First-principles data

formula, space group, case, method, electronic density of states near the Fermi level (within about 0.4 eV) [states/eV per atom]
Nb12Al13Co, P2/m, distant pair, BEEF-vdW, 0.602